We ran ωB97M-V/SMD//B3LYP-D4 on the second transition state in the aqueous cleavage of the In-N bond of InCl2(H2O)-NH2 (a cluster model of InN) by HF (3 further explicit waters, etchant at 1 mol/L, a path on which the metal first binds the new group; at this point: In-N breaks) and found that its In-N Wiberg bond order (bond to the leaving group) is 0.09, its intrinsic atomic orbital charge on the central In is 1.36 e and its intrinsic atomic orbital charge on the leaving N is -0.84 e. When the third transition state for In–N bond cleavage in In(OH)2(H2O)-NHIn(OH)2(H2O) (InN cluster model) by H3PO4 in water (3 further explicit waters, etchant at 1 mol/L, a path on which the metal first binds the new group; at this point: In-N breaks and H transfer) is calculated with ωB97M-V/SMD//B3LYP-D4, the In-N Wiberg bond order (bond to the leaving group) is 0.11, the intrinsic atomic orbital charge on the central In is 1.59 e and the intrinsic atomic orbital charge on the leaving N is -1.01 e. When the transition state in the aqueous cleavage of the In-N bond of [In(OH)3-NH2]⁻ (a cluster model of InN in an alkali) by acid hydrolysis with H3O⁺ (3 further explicit waters, etchant at 1 mol/L, hydrolysis; at this point: In-N breaks) is calculated with ωB97M-V/SMD//B3LYP-D4, the In-N Wiberg bond order (bond to the leaving group) is 0.10, the intrinsic atomic orbital charge on the central In is 1.61 e and the intrinsic atomic orbital charge on the leaving N is -0.84 e. We ran ωB97M-V/SMD//B3LYP-D4 on transition state 1 in the aqueous-phase In–N scission of the InN model cluster In(OH)2(H2O)-NHIn(OH)2(H2O) by H3PO4 (3 further explicit waters, etchant at 1 mol/L, a path on which the metal first binds the new group; at this point: In-O forms) and found that its In-N Wiberg bond order (bond to the leaving group) is 0.51, its intrinsic atomic orbital charge on the central In is 1.62 e, its intrinsic atomic orbital charge on the leaving N is -1.00 e and its In-O Wiberg bond order (forming bond) is 0.07. We ran ωB97M-V/SMD//B3LYP-D4 on the intermediate in the aqueous cleavage of the In-N bond of [In(OH)3-NH2]⁻ (a cluster model of InN in an alkali) by H2O2 (keeping its O-O bond) (3 further explicit waters, etchant at 1 mol/L, a path on which the metal first binds the new group; at this point: with the bond whole and a new group other than water on the metal) and found that its In-N Wiberg bond order (bond to the leaving group) is 0.33, its intrinsic atomic orbital charge on the central In is 1.54 e and its intrinsic atomic orbital charge on the leaving N is -0.81 e.